Computed values

1. Al [Fm-3m], in tension along [110], other stresses relaxed: DFT-r2SCAN ε_trans along [001] at ε_axial = +15% -6.5 %, ε_trans along [001] at ε_axial = +17.5% -7.8 %
2. CaF₂ [Fm-3m], fluorite-type structure, in tension along [110], other stresses relaxed: DFT-r2SCAN ε_trans along [001] at ε_axial = +1% -0.1 %, ε_trans along [001] at ε_axial = +2.5% -0.3 %, ε_trans along [001] at ε_axial = +5% -0.6 %, ε_trans along [001] at ε_axial = +7.5% -0.7 %, ε_trans along [001] at ε_axial = +10% -0.8 %
3. SiO2 [P3121], α-quartz structure, in compression along [0001], other stresses relaxed: DFT-r2SCAN lateral strain normal to both the load axis and [2-1-10] at 0.8% axial compression 0.1 %, lateral strain normal to both the load axis and [2-1-10] at 2% axial compression 0.3 %, lateral strain normal to both the load axis and [2-1-10] at 4% axial compression 0.7 %, lateral strain normal to both the load axis and [2-1-10] at 6% axial compression 1.3 %, lateral strain normal to both the load axis and [2-1-10] at 8% axial compression 2.1 %, lateral strain normal to both the load axis and [2-1-10] at 10% axial compression 3.0 %
4. C [Fd-3m], in tension along [210], other stresses relaxed: DFT-r2SCAN ε_trans along [001] at ε_axial = +1% -0.1 %, ε_trans along [001] at ε_axial = +2.5% -0.2 %, ε_trans along [001] at ε_axial = +5% -0.4 %, ε_trans along [001] at ε_axial = +7.5% -0.6 %, ε_trans along [001] at ε_axial = +10% -0.8 %, ε_trans along [001] at ε_axial = +12.5% -0.9 %
5. RuAl [Pm-3m], in tension along [110], other stresses relaxed: DFT-r2SCAN (remark: run without spin, though a magnetic state lies lower at the highest stress; past the first instability in r2SCAN) ε_trans along [001] at ε_axial = +17.5% -3.4 %, ε_trans along [001] at ε_axial = +20% -3.5 %, ε_trans along [001] at ε_axial = +22.5% -3.6 %, ε_trans along [001] at ε_axial = +25% -3.7 %, ε_trans along [001] at ε_axial = +27.5% -3.9 %, ε_trans along [001] at ε_axial = +30% -4.0 %
6. GaAs [F-43m], in tension along [110], other stresses relaxed: DFT-r2SCAN transverse strain ε⊥ orthogonal to [001] and the load under an applied tensile strain of 1% 0.0 %, transverse strain ε⊥ orthogonal to [001] and the load under an applied tensile strain of 2.5% 0.0 %, transverse strain ε⊥ orthogonal to [001] and the load under an applied tensile strain of 5% 0.0 %, transverse strain ε⊥ orthogonal to [001] and the load under an applied tensile strain of 7.5% -0.1 %, transverse strain ε⊥ orthogonal to [001] and the load under an applied tensile strain of 10% 0.0 %, transverse strain ε⊥ orthogonal to [001] and the load under an applied tensile strain of 12.5% 0.1 %
7. AlN [P6₃mc], ordered alloy with magnesium at a site fraction x = 1/8 on the aluminum sublattice, wurtzite structure, neutral Al7MgN8 cell of symmetry P3m1, in tension along [0001], other stresses relaxed: DFT-r2SCAN ε_trans along [2-1-10] at ε_axial = +14.2% -1.7 %, ε_trans along [2-1-10] at ε_axial = +14.7% -1.7 %, ε_trans along [2-1-10] at ε_axial = +15% -1.7 %, ε_trans along [2-1-10] at ε_axial = +15.3% -1.7 %
8. Pt [Fm-3m], in tension along [110], other stresses relaxed: DFT-r2SCAN (remark: a lower, probably false magnetic state was set aside) ε_trans along [001] at ε_axial = +1% -0.5 %, ε_trans along [001] at ε_axial = +1.75% -1.0 %, ε_trans along [001] at ε_axial = +2.1% -1.2 %, ε_trans along [001] at ε_axial = +2.5% -1.4 %, ε_trans along [001] at ε_axial = +3% -1.8 %, ε_trans along [001] at ε_axial = +3.8% -2.3 %
9. Nb [Im-3m], in tension along [110], other stresses relaxed: DFT-r2SCAN (remark: the structure may change to another form before the highest stress; past the first instability in r2SCAN) ε_trans along [001] at ε_axial = +30% -5.9 %, ε_trans along [001] at ε_axial = +32.5% -6.4 %, ε_trans along [001] at ε_axial = +35% -6.8 %, ε_trans along [001] at ε_axial = +37.5% -7.2 %, ε_trans along [001] at ε_axial = +40% -7.4 %, ε_trans along [001] at ε_axial = +42.5% -7.7 %
10. CoSi₂ [Fm-3m], fluorite-type structure, under a constant hydrostatic pressure of 4 GPa, in tension along [111], other stresses relaxed, stress and strain counted from the hydrostatic state: DFT-r2SCAN (remark: the structure may change to another form before the highest stress) transverse strain ε⊥ orthogonal to [1-10] and the load under an applied tensile strain of 9.4% -2.9 %, transverse strain ε⊥ orthogonal to [1-10] and the load under an applied tensile strain of 10% -3.1 %, transverse strain ε⊥ orthogonal to [1-10] and the load under an applied tensile strain of 12.5% -3.7 %, transverse strain ε⊥ orthogonal to [1-10] and the load under an applied tensile strain of 15% -4.1 %, transverse strain ε⊥ orthogonal to [1-10] and the load under an applied tensile strain of 17.5% -4.5 %, transverse strain ε⊥ orthogonal to [1-10] and the load under an applied tensile strain of 20% -4.9 %
11. Cu [Fm-3m], in tension along [210], other stresses relaxed: DFT-r2SCAN transverse strain ε⊥ orthogonal to [001] and the load under an applied tensile strain of 1% -0.1 %, transverse strain ε⊥ orthogonal to [001] and the load under an applied tensile strain of 2.5% -0.2 %, transverse strain ε⊥ orthogonal to [001] and the load under an applied tensile strain of 5% 0.2 %, transverse strain ε⊥ orthogonal to [001] and the load under an applied tensile strain of 6.2% 0.6 %, transverse strain ε⊥ orthogonal to [001] and the load under an applied tensile strain of 7.5% 1.2 %, transverse strain ε⊥ orthogonal to [001] and the load under an applied tensile strain of 8.8% 2.0 %
12. SrTiO₃ [Pm-3m], cubic perovskite structure, in tension along [100], other stresses relaxed: DFT-r2SCAN (remark: in r2SCAN the structure is unstable, or nearly so, even before it's strained) transverse strain ε⊥ orthogonal to [010] and the load under an applied tensile strain of 15% -2.6 %, transverse strain ε⊥ orthogonal to [010] and the load under an applied tensile strain of 17.5% -2.9 %, transverse strain ε⊥ orthogonal to [010] and the load under an applied tensile strain of 20% -3.2 %, transverse strain ε⊥ orthogonal to [010] and the load under an applied tensile strain of 22.5% -3.4 %, transverse strain ε⊥ orthogonal to [010] and the load under an applied tensile strain of 25% -3.6 %, transverse strain ε⊥ orthogonal to [010] and the load under an applied tensile strain of 27.5% -3.8 %
13. LiNbO₃ [R3c], LiNbO3-type structure, in compression along [10-10], other stresses relaxed: DFT-r2SCAN lateral strain normal to both the load axis and [-12-10] at 12% axial compression 3.8 %, lateral strain normal to both the load axis and [-12-10] at 14% axial compression 4.6 %, lateral strain normal to both the load axis and [-12-10] at 16% axial compression 5.4 %
14. InP [F-43m], under a constant hydrostatic pressure of 4 GPa, in tension along [111], other stresses relaxed, stress and strain counted from the hydrostatic state: DFT-r2SCAN ε_trans along [1-10] at ε_axial = +1% -0.3 %, ε_trans along [1-10] at ε_axial = +2.5% -0.7 %, ε_trans along [1-10] at ε_axial = +5% -1.3 %, ε_trans along [1-10] at ε_axial = +7.5% -1.8 %, ε_trans along [1-10] at ε_axial = +10% -2.2 %, ε_trans along [1-10] at ε_axial = +12.5% -2.6 %
15. GaN [P63mc], ordered alloy with In on 1 of 2 Ga sites, wurtzite structure, neutral GaInN2 cell of symmetry P3m1, In fills whole (0001) planes, in tension along [0001], other stresses relaxed: DFT-r2SCAN ε_trans along [2-1-10] at ε_axial = +1% -0.3 %, ε_trans along [2-1-10] at ε_axial = +2.5% -0.6 %, ε_trans along [2-1-10] at ε_axial = +5% -1.1 %, ε_trans along [2-1-10] at ε_axial = +7.5% -1.5 %, ε_trans along [2-1-10] at ε_axial = +10% -1.8 %, ε_trans along [2-1-10] at ε_axial = +12.5% -1.9 %
16. NiAl [Pm-3m], in compression along [111], other stresses relaxed: DFT-r2SCAN (remark: past the first instability in r2SCAN) [1-10] lateral strain at a longitudinal compressive strain of 12% 2.5 %, [1-10] lateral strain at a longitudinal compressive strain of 14% 2.9 %, [1-10] lateral strain at a longitudinal compressive strain of 16% 3.3 %, [1-10] lateral strain at a longitudinal compressive strain of 18% 3.8 %, [1-10] lateral strain at a longitudinal compressive strain of 20% 4.3 %, [1-10] lateral strain at a longitudinal compressive strain of 22% 4.9 %
17. TaN [P-6m2], WC-type structure, under a constant hydrostatic pressure of 4 GPa, in tension along [0001], other stresses relaxed, stress and strain counted from the hydrostatic state: DFT-r2SCAN (remark: past the first instability in r2SCAN) ε_trans along [2-1-10] at ε_axial = +17.5% -1.8 %, ε_trans along [2-1-10] at ε_axial = +20% -1.9 %, ε_trans along [2-1-10] at ε_axial = +22.5% -2.0 %, ε_trans along [2-1-10] at ε_axial = +25% -2.1 %, ε_trans along [2-1-10] at ε_axial = +27.5% -2.1 %, ε_trans along [2-1-10] at ε_axial = +30% -2.1 %
18. SiC [P63mc], 4H polytype, in tension along [2-1-13], other stresses relaxed: DFT-r2SCAN transverse strain ε⊥ orthogonal to [01-10] and the load under an applied tensile strain of 15% -1.9 %, transverse strain ε⊥ orthogonal to [01-10] and the load under an applied tensile strain of 16.5% -2.0 %, transverse strain ε⊥ orthogonal to [01-10] and the load under an applied tensile strain of 17.5% -2.1 %, transverse strain ε⊥ orthogonal to [01-10] and the load under an applied tensile strain of 18.8% -2.1 %, transverse strain ε⊥ orthogonal to [01-10] and the load under an applied tensile strain of 20% -2.0 %
19. Si [Fd-3m], in compression along [100], other stresses relaxed: DFT-r2SCAN lateral strain normal to both the load axis and [010] at 24% axial compression 9.2 %, lateral strain normal to both the load axis and [010] at 26% axial compression 10.1 %
20. CdTe [F-43m], in tension along [100], other stresses relaxed: DFT-r2SCAN (remark: past the first instability in r2SCAN) transverse strain ε⊥ orthogonal to [010] and the load under an applied tensile strain of 47.5% -13.7 %
21. BaTiO₃ [P4mm], tetragonal perovskite structure, in tension along [001], other stresses relaxed: DFT-r2SCAN (remark: in r2SCAN the structure is unstable, or nearly so, even before it's strained) ε_trans along [100] at ε_axial = +9.4% -1.8 %, ε_trans along [100] at ε_axial = +10% -1.9 %, ε_trans along [100] at ε_axial = +10.6% -2.1 %, ε_trans along [100] at ε_axial = +11.2% -2.2 %, ε_trans along [100] at ε_axial = +11.9% -2.3 %
22. Ir [Fm-3m], in tension along [211], other stresses relaxed: DFT-r2SCAN (remark: past the first instability in r2SCAN) transverse strain ε⊥ orthogonal to [01-1] and the load under an applied tensile strain of 7.5% -1.6 %, transverse strain ε⊥ orthogonal to [01-1] and the load under an applied tensile strain of 10% -2.2 %, transverse strain ε⊥ orthogonal to [01-1] and the load under an applied tensile strain of 12.5% -2.9 %, transverse strain ε⊥ orthogonal to [01-1] and the load under an applied tensile strain of 15% -3.7 %, transverse strain ε⊥ orthogonal to [01-1] and the load under an applied tensile strain of 17.5% -4.6 %
23. Au [Fm-3m], in tension along [111], other stresses relaxed: DFT-r2SCAN (remark: past the first instability in r2SCAN) transverse strain ε⊥ orthogonal to [1-10] and the load under an applied tensile strain of 7.5% -2.4 %, transverse strain ε⊥ orthogonal to [1-10] and the load under an applied tensile strain of 10% -3.0 %, transverse strain ε⊥ orthogonal to [1-10] and the load under an applied tensile strain of 12.5% -3.5 %, transverse strain ε⊥ orthogonal to [1-10] and the load under an applied tensile strain of 15% -4.0 %, transverse strain ε⊥ orthogonal to [1-10] and the load under an applied tensile strain of 16.7% -4.2 %, transverse strain ε⊥ orthogonal to [1-10] and the load under an applied tensile strain of 17.5% -4.3 %
24. W [Im-3m], in tension along [211], other stresses relaxed: DFT-r2SCAN ε_trans along [01-1] at ε_axial = +1% -0.3 %, ε_trans along [01-1] at ε_axial = +2.5% -0.7 %, ε_trans along [01-1] at ε_axial = +5% -1.5 %, ε_trans along [01-1] at ε_axial = +7.5% -2.4 %, ε_trans along [01-1] at ε_axial = +10% -3.4 %, ε_trans along [01-1] at ε_axial = +12.5% -4.3 %
25. Rh [Fm-3m], under a constant hydrostatic pressure of 8 GPa, in tension along [111], other stresses relaxed, stress and strain counted from the hydrostatic state: DFT-r2SCAN (remark: run without spin, though a magnetic state lies lower at the highest stress) transverse strain ε⊥ orthogonal to [1-10] and the load under an applied tensile strain of 1% -0.2 %, transverse strain ε⊥ orthogonal to [1-10] and the load under an applied tensile strain of 2.5% -0.5 %, transverse strain ε⊥ orthogonal to [1-10] and the load under an applied tensile strain of 5% -0.9 %, transverse strain ε⊥ orthogonal to [1-10] and the load under an applied tensile strain of 7.5% -1.3 %
26. Ta [Im-3m], in tension along [210], other stresses relaxed: DFT-r2SCAN transverse strain ε⊥ orthogonal to [001] and the load under an applied tensile strain of 15% -1.3 %, transverse strain ε⊥ orthogonal to [001] and the load under an applied tensile strain of 17.5% -2.1 %, transverse strain ε⊥ orthogonal to [001] and the load under an applied tensile strain of 18.8% -2.5 %, transverse strain ε⊥ orthogonal to [001] and the load under an applied tensile strain of 20% -2.8 %
27. LiTaO₃ [R3c], LiNbO3-type structure, in compression along [10-10], other stresses relaxed: DFT-r2SCAN [-12-10] lateral strain at a longitudinal compressive strain of 12% 1.6 %, [-12-10] lateral strain at a longitudinal compressive strain of 14% 1.8 %, [-12-10] lateral strain at a longitudinal compressive strain of 16% 2.0 %
28. Ru [P6₃/mmc], under a constant hydrostatic pressure of 8 GPa, in tension along [2-1-10], other stresses relaxed, stress and strain counted from the hydrostatic state: DFT-r2SCAN ε_trans along [0001] at ε_axial = +1% -0.2 %, ε_trans along [0001] at ε_axial = +2.5% -0.5 %, ε_trans along [0001] at ε_axial = +5% -1.0 %, ε_trans along [0001] at ε_axial = +7.5% -1.6 %, ε_trans along [0001] at ε_axial = +10% -2.2 %, ε_trans along [0001] at ε_axial = +12.5% -2.9 %
29. WSi2 [I4/mmm], C11b structure, in tension along [001], other stresses relaxed: DFT-r2SCAN ε_trans along [100] at ε_axial = +1% -0.2 %, ε_trans along [100] at ε_axial = +2.5% -0.4 %, ε_trans along [100] at ε_axial = +5% -0.8 %, ε_trans along [100] at ε_axial = +7.5% -1.2 %